Within r2SCAN+rVV10, PbZnS$_{2}$ (P3m1, trigonal) is found to have an energy of formation of -0.69 eV/atom.
Within LDA, TaWS$_{2}$Se$_{2}$ (P3m1, trigonal) (remark: doubtful: it includes the strain energy of another functional's geometry) is found to have an energy of formation of -0.94 eV/atom.
Within PET-OMat-S (machine-learned potential), NbW$_{2}$Ge$_{3}$Si$_{3}$ (I4mm, tetragonal) is found to have an energy of formation of -0.18 eV/atom.
KCrAs$_{2}$O$_{7}$ (C2, monoclinic) was studied in GGA-PBEsol, where its energy of formation equals -1.53 eV/atom.
Within GGA-PBEsol, VCo6Ge3Si3 (P6mm) is found to have an energy of formation of -0.42 eV/atom.
ZnGaAlSe$_{4}$ (I$\bar{4}$, tetragonal) was studied in GGA-PBEsol, where its energy of formation equals -0.71 eV/atom.
Within SevenNet-l3i5 (machine-learned potential), Nb$_{5}$TiN$_{6}$ (P$\bar{3}$m1, trigonal) is found to have an energy of formation of -1.05 eV/atom.
Within PBE+U, Eu$_{2}$CuHg$_{8}$ (P4/mmm, tetragonal) is found to have an energy of formation of -0.26 eV/atom.
Within revPBE, MgSiSb$_{2}$ (R$\bar{3}$m, rhombohedral) (remark: doubtful: it includes the strain energy of another functional's geometry) is found to have an energy of formation of 0.08 eV/atom.
Within r2SCAN+D3(BJ), LiBaBi (P-62m) (remark: doubtful: it includes the strain energy of another functional's geometry) is found to have an energy of formation of -0.98 eV/atom.
Sn$_{3}$GeO$_{8}$ (I$\bar{4}$2m, tetragonal) was studied in GGA-PBE, where its energy of formation equals -1.50 eV/atom.
Si$_{3}$GeO$_{8}$ (P2, monoclinic) was studied in GGA-PBEsol, where its energy of formation equals -2.48 eV/atom.
Within BLYP, SrSnBi2 (I4/mmm) (remark: doubtful: it relaxed to a cell whose proportions differ from the given one's by over 8%) is found to have an energy of formation of -0.36 eV/atom.
AlNbO4 (I-4m2) was studied in GGA-PBEsol, where its energy of formation equals -2.87 eV/atom.
Within GGA-PBE, ZnGeO2 (P4mm) (remark: doubtful: it includes the strain energy of another functional's geometry) is found to have an energy of formation of -0.99 eV/atom.
Within r²SCAN, Sr$_{2}$HfTiO$_{6}$ (P4/mmm, tetragonal) (remark: doubtful: it includes the strain energy of another functional's geometry) is found to have an energy of formation of -3.59 eV/atom.
PtAu (P4/mmm, tetragonal) was studied in PET-OMAD-S (machine-learned potential), where its energy of formation equals 0.07 eV/atom.
Within r²SCAN, Li$_{2}$HSeCl (Imma, orthorhombic) (remark: doubtful: it includes the strain energy of another functional's geometry) is found to have an energy of formation of -1.21 eV/atom.
In$_{2}$Ga$_{3}$AlP$_{6}$ (Cm, monoclinic) was studied in r2SCAN+D3(BJ) (remark: doubtful: it includes the strain energy of another functional's geometry), where its energy of formation equals -0.21 eV/atom.
Within GGA-PBEsol, HfZr$_{2}$S$_{6}$ (I4/mmm, tetragonal) is found to have an energy of formation of -1.33 eV/atom.
Within r²SCAN, BaSr2Nb3O9 (P-3m1) is found to have an energy of formation of -3.15 eV/atom.
Within LDA, Cd$_{5}$Se$_{4}$Te (I$\bar{4}$m2, tetragonal) is found to have an energy of formation of -0.42 eV/atom.
Within r2SCAN+rVV10, Ag$_{3}$Cu$_{2}$NiSn$_{2}$ (Pmm2, orthorhombic) (remark: doubtful: it includes the strain energy of another functional's geometry) is found to have an energy of formation of 0.07 eV/atom.
Within r²SCAN, MgZnSn2O6 (R3) (remark: doubtful: it includes the strain energy of another functional's geometry) is found to have an energy of formation of -2.05 eV/atom.